DFT results

| compound | system | functional | remark | result |
|---|---|---|---|---|
| (100)-(2×1) Si0.5Ge0.5 with one H on each dimer atom | etch step (*Ge)2(*GeH)SiH + Cl2(g) → (*Ge)2SiHCl + *GeHCl (Cl2 breaking the Si-Ge dimer bond), site with one Si atom initially bonded to one H (1.49 Å) and three Ge (2.38, 2.39, 2.44 Å), 1.22 nm² surface cell | rev-vdW-DF2//r2SCAN+rVV10 | not checked against measurements; one random arrangement of the alloy | adsorption energy before reaction (negative if bound) -0.24 eV; reaction energy (from the separated reactants to the product) -2.95 eV; reaction energy (from the separated reactants to the product, at the best site found) -3.10 eV |
| C2H2 on the Al-terminated CuAl2(001) slab (θ phase, initial O adatom density 13.7 per nm²) | in-plane cell area 1.46 nm² | optB88-vdW//rev-vdW-DF2 | the same calculation in rev-vdW-DF2 missed its lab check on clean surfaces; the surface itself rearranges; the layer rearranges into a lower form than its reference; an adsorbed state may be short-lived; the layer has a lower arrangement that the search missed; may include a further rebuilding of the surface | adsorption energy (negative if bound) -1.41 eV; change in adsorption energy from the clean surface (positive if weaker) 0.84 eV |
| InGaZnO4 (amorphous) | O atom (bonded to 2 In and 1 Ga; 2.81 Å from the defect) at an O vacancy (charge 0; the missing O was bonded to 1 In, 2 Ga and 1 Zn; nearest metals Ga at 1.5 Å, Ga at 1.7 Å, Zn at 2.2 Å, In at 2.4 Å and Ga at 3.5 Å) | DFT-r2SCAN | such values missed their lab check; a learned potential made the glass | quadrupole coupling C_Q of ¹⁷O 4.54 MHz; field-gradient asymmetry η 0.37 |
| amorphous In-Ga-Zn-O (In:Ga:Zn = 4:1:1) | Zn atom (bonded to 4 O and 1 H; to 4 O without the defect; 2.24 Å from the defect) at interstitial H (charge -1; as H on metal; nearest metals In at 1.8 Å, In at 2.1 Å, Zn at 2.2 Å, Zn at 2.8 Å and Ga at 3.0 Å) | HSE06 on r2SCAN geometries | such values missed their lab check; a learned potential made the glass; the structure isn't a minimum in HSE06; usually not the lowest form at this charge; the sign means little, as η is near 1 | quadrupole coupling C_Q of ⁶⁷Zn -26.5 MHz |